r2SCAN+rVV10 run on (100) facet of LiF, ligand transfer F* + SiHCl(CH3)2 → H* + SiFCl(CH3)2, which hands H to a top Li atom (originally bonded to 5 F), A = 1.18 nm² per surface cell (remark: the saddle may be that of another motion) finished: interatomic H-Li distance in the activated complex (bond made by the reaction) = 1.73 Å, interatomic Si-F distance in the activated complex (bond made by the reaction) = 1.66 Å, r(Si-H) at the TS, bond broken = 3.32 Å, r(F-Li) at the TS, bond broken = 2.65 Å, ν_imag of the transition state (lower bound) = 65 cm⁻¹